DFT results

CsSbCl6 (R-3), +2.4% biaxial strain in the (0001) plane by WC -> energy relative to the unstrained structure -0.496 meV/atom, mean in-plane stress σ<sub>∥</sub> (positive = tensile) 0.157 GPa
PtSe<sub>2</sub>I<sub>6</sub> (P-1, No. 2) by rVV10 (remark: without LO-TO splitting) -> highest phonon wavenumber at q = 0 (without LO–TO splitting) 205 cm^-1
Hf<sub>4</sub>RhAu intermetallic (P4/mmm, No. 123) by r²SCAN -> average DOS within approximately ±0.2 eV of the Fermi level 0.520 states/eV per atom, ħω_p (directional average) 3.918 eV, intraband plasma frequency ω<sub>p</sub> (E ∥ ab) 4.434 eV, Drude plasma frequency for light polarized along c 2.591 eV, product of resistivity and electron mean free path, averaged over directions 16.04 10⁻¹⁶ Ω m², product of resistivity and electron mean free path in the ab plane 12.50 10⁻¹⁶ Ω m²
MgTa<sub>2</sub>Zr intermetallic (P4mm, No. 99), with the lattice vectors of MgHf<sub>2</sub>Zr by GGA-PBEsol -> product of resistivity and electron mean free path in the ab plane 9.358 10⁻¹⁶ Ω m², ρλ product along [001] 30.21 10⁻¹⁶ Ω m²